Calculations on bis(cyclopentadienyl)ruthenium adsorbed on bare tungsten(110) (1.13 nm² cell) with optB88-vdW//r2SCAN+rVV10 (remark: not checked against measurements; crowded by its periodic images; the adsorbed molecule has a nearly broken bond) yield a molecular adsorption energy (negative if bound) of -2.67 eV. With rev-vdW-DF2//r2SCAN+rVV10, we obtain for tetrakis(dimethylamido)hafnium adsorbed on a full inhibitor layer of butanal (bound by butanal → C4H8O*; 0.9 per nm²) on amorphous Si3N4 with 4.3 NH2 and 4.3 NH per nm² (1.16 nm² cell) (remark: not checked against measurements; one patch of a glass that a learned potential made; the slab has a lower form) a molecular adsorption energy (negative if bound) of -0.85 eV. With HSE06-D3(BJ)//r2SCAN+rVV10, we obtain for (tert-butyl)phosphine adsorbed on a-Al2O3 (7.2 OH/nm²) (1.11 nm² cell) (remark: not checked against measurements; one patch of a glass that a learned potential made; the slab has a lower form) a molecular adsorption energy (negative if bound) of -1.07 eV. With r2SCAN+rVV10, we obtain for HfCl4 adsorbed on a full inhibitor layer of trimethoxy(phenyl)silane (bound by SiPh(OMe)3 + H* → SiC8H11O2* + CH4O; 2.1 per nm²) on amorphous SiO2 with 4.1 OH per nm² (1.45 nm² cell) (remark: not checked against measurements; one patch of a glass that a learned potential made; the slab has a lower form) a molecular adsorption energy (negative if bound) of -1.46 eV. With rev-vdW-DF2//r2SCAN+rVV10, we obtain for bis(acetylacetonato)dioxomolybdenum adsorbed on a full inhibitor layer of (dimethylamino)trimethylsilane (bound by SiMe3(NMe2) → SiC5H14N* + ½ H2; 2.0 per nm²), less one molecule per cell, on bare Mo(110) (1.54 nm² cell) (remark: not checked against measurements; its electronic state is in doubt) a molecular adsorption energy (negative if bound) of -5.10 eV. With r2SCAN+rVV10, we obtain for p-toluidine adsorbed on a-HfO2 (6.7 OH/nm²) (1.19 nm² cell) (remark: not checked against measurements; one patch of a glass that a learned potential made) a molecular adsorption energy (negative if bound) of -1.54 eV. With optB88-vdW//r2SCAN+rVV10, we obtain for bis(tert-butylimido)bis(dimethylamido)molybdenum adsorbed on a full inhibitor layer of trimethoxy(propyl)silane (bound by Si(nPr)(OMe)3 → SiC5H13O2* + CH3O*; 1.7 per nm²), less one molecule per cell, on pristine (100) surface of TiN (1.78 nm² cell) (remark: not checked against measurements) a molecular adsorption energy (negative if bound) of -0.91 eV. With rev-vdW-DF2//r2SCAN+rVV10, we obtain for tricarbonyl(trimethylenemethane)ruthenium adsorbed on a full inhibitor layer of iodoethane (bound by EtI → C2H4* + I* + ½ H2; 2.5 per nm²) on bare ruthenium(0001) (1.57 nm² cell) (remark: not checked against measurements) a molecular adsorption energy (negative if bound) of -0.54 eV. Calculations on bis(ethylcyclopentadienyl)ruthenium adsorbed on a full inhibitor layer of ethanethiol (bound by EtSH → C2H5S* + ½ H2; 6.1 per nm²) on bare Cu(111) (1.48 nm² cell) with r2SCAN+rVV10 (remark: not checked against measurements) yield a molecular adsorption energy (negative if bound) of -0.49 eV.